r²SCAN run on Ge (Fd-3m), ordered alloy formed by replacing 1 out of every 16 Ge atoms with S, cell formula Ge15S, SG F-43m, charge 0, shear plane (111), shear direction [11-2], other σij = 0 finished: distance between the Ge-S neighbours that the load stretches most (at 31.5% shear strain) = 2.977 Å
GGA-PBEsol run on Si(100)-(2×1):H with one H bonded to each Si of every dimer, band of the antisymmetric deformation of CH3 bonded to C (2 modes per cell) at the reacting site after the step Si-H* + Ru(EtCp)(dmpd) → Si-Ru(EtCp)* + Hdmpd (dmpd = 2,4-dimethylpentadienyl), A_cell = 1.2 nm² (remark: not checked against measurements; the product may have lower forms) finished: infrared intensity (per cell, field normal to the surface) = 1.5 km/mol